{"formula": "MgO₅Zn₄", "sg": "Cm", "case": "neutral oxygen vacancy (V_{O}) (site 3 of 5), supercell of 30 atoms", "xc": "r2SCAN", "avg. 1NN radial relaxation around the defect (+ outward, − inward) [Å]": -0.212, "maximum change in position of a host atom [Å]": 0.225}
{"formula": "Ga₃InSe₂Te₂", "sg": "P3m1", "case": "neutral indium-on-gallium antisite defect (In_{Ga}) (next to 1 Ga and 3 Te), supercell of 32 atoms", "xc": "PBE+D3(BJ)", "avg. 1NN radial relaxation around the defect (+ outward, − inward) [Å]": 0.125, "maximum change in position of a host atom [Å]": 0.192}
{"formula": "rock-salt LaAs", "sg": "Fm-3m", "case": "neutral La vacancy, 32-atom cell", "xc": "PBE", "avg. 1NN radial relaxation around the defect (+ outward, − inward) [Å]": 0.104, "maximum change in position of a host atom [Å]": 0.104}
{"formula": "CuMgSb", "sg": "I4̄m2", "case": "neutral antimony vacancy (V_{Sb}), -1.5% biaxial strain in the (001) plane, 24-atom supercell", "xc": "PBEsol", "avg. 1NN radial relaxation around the defect (+ outward, − inward) [Å]": 0.102, "maximum change in position of a host atom [Å]": 0.134}
{"formula": "W2S3Se", "sg": "P3m1", "case": "neutral S-on-Se antisite, 24-atom cell", "xc": "rev-vdW-DF2", "avg. 1NN radial relaxation around the defect (+ outward, − inward) [Å]": -0.020, "maximum change in position of a host atom [Å]": 0.020}
{"formula": "chalcopyrite CuInSe₂", "sg": "I4̄2d", "case": "neutral copper vacancy (V_{Cu}), supercell of 32 atoms", "xc": "PBEsol", "avg. 1NN radial relaxation around the defect (+ outward, − inward) [Å]": -0.115, "maximum change in position of a host atom [Å]": 0.117}
{"formula": "La2GeSi", "sg": "Amm2", "case": "neutral La vacancy (7-fold site), 32-atom cell", "xc": "PBE", "avg. 1NN radial relaxation around the defect (+ outward, − inward) [Å]": 0.042, "maximum change in position of a host atom [Å]": 0.142}
{"formula": "MoNbSe₄", "sg": "P6̄m2", "case": "neutral selenium vacancy (V_{Se}) (next to 3 Mo), supercell of 24 atoms", "xc": "r²SCAN+D3(BJ)", "avg. 1NN radial relaxation around the defect (+ outward, − inward) [Å]": -0.024, "maximum change in position of a host atom [Å]": 0.062}
{"formula": "C₂NbTa", "sg": "R3̄m", "case": "neutral tantalum vacancy (V_{Ta}), supercell of 28 atoms", "xc": "r2SCAN", "avg. 1NN radial relaxation around the defect (+ outward, − inward) [Å]": 0.060, "maximum change in position of a host atom [Å]": 0.131}
{"formula": "Al₆As₂PSb₃", "sg": "P31m", "case": "neutral arsenic vacancy (V_{As}), supercell of 36 atoms", "xc": "PBEsol", "avg. 1NN radial relaxation around the defect (+ outward, − inward) [Å]": -0.420, "maximum change in position of a host atom [Å]": 1.275}
{"formula": "CuCrS2", "sg": "R3m", "case": "neutral Cr-on-Cu antisite, 28-atom cell", "xc": "PBEsol", "avg. 1NN radial relaxation around the defect (+ outward, − inward) [Å]": 0.004, "maximum change in position of a host atom [Å]": 0.059}
{"formula": "C₄MoSi₃", "sg": "P3m1", "case": "neutral carbon vacancy (V_{C}) (site 3 of 4), supercell of 32 atoms", "xc": "r2SCAN", "avg. 1NN radial relaxation around the defect (+ outward, − inward) [Å]": -0.149, "maximum change in position of a host atom [Å]": 0.203}
{"formula": "GeSiTi₂", "sg": "C2/m", "case": "neutral titanium-on-germanium antisite defect (Ti_{Ge}), supercell of 32 atoms", "xc": "PBE", "avg. 1NN radial relaxation around the defect (+ outward, − inward) [Å]": -0.049, "maximum change in position of a host atom [Å]": 0.296}
{"formula": "MoSeTe", "sg": "P6̄m2", "case": "neutral tellurium vacancy (V_{Te}), supercell of 24 atoms", "xc": "rev-vdW-DF2", "avg. 1NN radial relaxation around the defect (+ outward, − inward) [Å]": -0.096, "maximum change in position of a host atom [Å]": 0.127}
{"formula": "N₃Ta₂V", "sg": "P3", "case": "neutral vanadium vacancy (Vac_{V}) (3-fold site), supercell of 36 atoms", "xc": "PBE", "avg. 1NN radial relaxation around the defect (+ outward, − inward) [Å]": 0.060, "maximum change in position of a host atom [Å]": 0.060}
{"formula": "CdGa₂GeN₄", "sg": "I4̄", "case": "neutral gallium-on-germanium antisite defect (Ga_{Ge}), supercell of 32 atoms", "xc": "PBEsol", "avg. 1NN radial relaxation around the defect (+ outward, − inward) [Å]": 0.058, "maximum change in position of a host atom [Å]": 0.058}